| Compound | Space group | Case | Method | Remark | Result |
|---|---|---|---|---|---|
| reaction Al(CH3)2Cl* → Al(CH3)Cl* + CH3* on Al-terminated RuAl(100) precovered with 2.5 Me-amd per nm² | - | 1.61 nm² cell, Me-amd: N,N'-dimethylacetamidinate | RPBE//rev-vdW-DF2 | the layer rearranges into a higher form than its reference, and a lower one may exist; the clean surface's cell may differ in width | ΔΔE_TS (covered − clean, each vs. gas phase) 1.51 eV |
| a single Co adatom at an A step (with a square microfacet) of Zr(0001) | - | - | transition-state theory on RPBE with PBEsol's prefactor | the same calculation in r2SCAN+rVV10 missed its lab check on barriers; the program warned about an electronic state; functionals disagree on its spin; the slab's magnetism may be an artefact; the prefactor is assumed, and may be tenfold off | step-down hop rate per path at 25 °C 3e+06 s⁻¹; step-down hop rate per path at 100 °C 5e+07 s⁻¹; step-down hop rate per path at 250 °C 1.2e+09 s⁻¹; step-down hop rate per path at 400 °C 7e+09 s⁻¹ |
| Langmuir–Hinshelwood step MoBr₄* + H* → MoBr₃* + HBr* on the Si-terminated (101̄1) plane of hexagonal-phase MoSi₂ | - | - | harmonic transition-state theory on r2SCAN+rVV10//rev-vdW-DF2 | the same calculation in rev-vdW-DF2 missed its lab check on barriers; the surface itself rearranges; only an estimate, as no saddle converged; further bonds break past the saddle | log10(kf/s⁻¹) at 200 °C, per site at unit coverages -5.1; log10(kf/s⁻¹) at 300 °C, per site at unit coverages -1.7; log10(kf/s⁻¹) at 400 °C, per site at unit coverages 0.7; log10 of the site-normalized backward rate constant in s⁻¹ at unit coverages, 300 °C 7.8 |
| ordered AlSb₀.₅As₀.₅ | P4̄m2, no. 115 | substitutional Pb on the Al site (Pb_Al), alloy with an ordered atomic arrangement | HSE06 | this method missed its lab check on levels | emission bandwidth at 300 K for hole capture by a center of charge 0 0.28 eV |
| TiSi₂ (titanium silicide) | Fddd, no. 70 | randomly distributed substitutional Ni on Ti sites, 36% of Ti sites, equivalent to 11.9 per 100 total lattice sites | PBEsol | - | density 4.51 g/cc; volumetric strain with respect to the ideal crystal with an equal number of sites (error bar of at least 0.5 percentage points) -3.9 % |
| bond-breaking step MoOF₄* → MoOF₃* + fluorine adatom on molybdenum (110) with a preadsorbed CH₃ density of 7.1 nm⁻² | - | in-plane cell area 1.12 nm² | rev-vdW-DF2 | this method missed its lab check on clean surfaces' barriers; the layer rearranges into a higher form than its reference, and a lower one may exist; the barrier may be too high, as the path starts above the reactants' lowest state | ETS − EIS, with the adsorbed reactant as initial state 0.44 eV |
| cleavage of the Hf–O bond by HF in water for the Hf(OH)₃-OHf(OH)₃ cluster model of HfO₂ | - | no additional explicit waters, 1 M etchant, path with the incoming group binding the metal first | PBE0-D3(BJ)/SMD//B3LYP-D4 | this method missed its lab check; in ωB97M-V/SMD it lies below a neighboring minimum, so is no barrier from that side; includes the metal's uptake of water; the metal may hold too few waters; forms with a further bridge, which can be much lower, were left out | ΔG(TS3, Hf–O cleavage) vs. separated reactants at 25 °C -22.5 kJ mol⁻¹ |
| a single Al adatom at an A step (with a square microfacet), with Cu in every second site of its edge, of Al(111) | - | - | r2SCAN+rVV10 | the added element's arrangement is assumed | shortest distance to an Cu atom at the bottom of the step 2.60 Å; size of the Hirshfeld local spin moment at the step foot 0.00 μB |
| α-cristobalite SiO₂(101) with 4.9 single silanols per nm² after addition of 1.2 HCl per nm² | - | recoil ejection of H2O from the surface, whole H₂O group kicked along the outward surface normal, 1 O–Si bond to the surface, group's O atom 1.40 Å below the topmost atom, 1.63 nm² cell, 0 K | HSE06 on r2SCAN geometries | not checked against measurements | frozen-fragment dissociation energy for loss of neutral H₂O 6.30 eV |
| H in place of one Ru atom in the top plane of the stepped Ru(10-15) surface | - | H sits at the side of the vacancy, whose formation is included | RPBE on rescaled rev-vdW-DF2 geometries | the same calculation in rev-vdW-DF2 missed its lab check on pure metals | ΔE_sub for H replacing Ru, gas-phase ½ H₂ and solid Ru references 0.15 eV; energy change on moving the impurity to this site from an equivalent site 3.9 Å below the surface -2.31 eV |
| single O atom inserted into amorphous Cu₅₀Zr₅₀ | - | average over simulation cells, without tunneling correction | r2SCAN + harmonic transition-state theory | not checked against measurements; a site's energy may be too low, if the glass itself settled; a most stable site has a host atom moved to another place, and a lower one may have been missed; for H in metallic glasses such barriers are mostly above the measured ones; a learned potential made the glass; may be off by several orders of magnitude | log10 of the diffusion coefficient in m²/s at 25 °C -38.5; log10 of the diffusion coefficient in m²/s at 100 °C -32.1; log10 of the diffusion coefficient in m²/s at 400 °C -20.8 |
| 4H-SiC | - | Ga–O complex (Ga_Si–Oᵢ), lowest-energy configuration for each charge state | HSE06 | not checked against measurements | ΔE^f (q = 0, hydrostatic, ΔV/V0 = -1.5%) 318 meV; ΔE^f (q = 0, hydrostatic, ΔV/V0 = +1.5%) -310 meV; formation energy at -2% (001) biaxial strain relative to the unstrained crystal, q = 0 549 meV; formation energy at +2% (001) biaxial strain relative to the unstrained crystal, q = 0 -658 meV; formation energy at -1% strain under [100] uniaxial stress relative to the unstrained crystal, charge state 0, energetically most favourable orientation 72 meV; formation energy at +1% strain under [100] uniaxial stress relative to the unstrained crystal, charge state 0, energetically most favourable orientation -155 meV |
| BP (F-43m) with Be on 6.25% of the B sites (2.7×10²¹ cm⁻³) | - | periodic array of neutral dopants, at the undoped r2SCAN lattice, no spin-orbit coupling | LAK on r2SCAN geometries | not checked against measurements | EV(doped) − EV(undoped) with the host cores aligned 0.282 eV; band-unfolding weight of the VBM state 92 %; Be contribution to the valence band maximum 4.8 %; ΔEC on doping (host-core aligned) 0.180 eV; unfolded spectral weight of the conduction band minimum 97 %; fraction of the conduction band edge state on beryllium 1.7 % |
| vacuum-separated ZrO₂ (100) slab containing 6 cation planes and constructed from the non-centrosymmetric orthorhombic structure (space group Pca2_1) | - | polar axis c, 1×2 cell, bare, doped with 1 N for O and 1 F for O per 51 Å² cell, dopants in the second cation layer | r2SCAN+rVV10 | not checked against measurements; the doped film is only metastable | average cation coordination of F 3; avg. bond length (F) 2.290 Å; average q_Bader(F) -0.82 e; average cation coordination of N 4; avg. bond length (N) 2.150 Å; average q_Bader(N) -1.66 e |
| Mo₃Si (molybdenum silicide) | Pm3̄n, no. 223 | free-standing (100) slab, 1.16 nm thick,, 9 atomic planes, Mo/Si termination top and bottom | RPBE on rescaled r2SCAN geometries | this method missed its lab check on elements' work functions | work function 4.43 eV |
| In-Zn-O in the amorphous phase (In:Zn at. ratio 1:3) | - | Zn atom (bonded to 5 O; 2.69 Å from the defect) at interstitial H (charge -1; as H on metal; nearest metals Zn at 1.6 Å, In at 1.9 Å, Zn at 2.7 Å, Zn at 3.0 Å and Zn at 3.1 Å) | HSE06 on r2SCAN geometries | such values missed their lab check; a learned potential made the glass; usually not the lowest form at this charge | ⁶⁷Zn NQCC (C_Q) -17.5 MHz |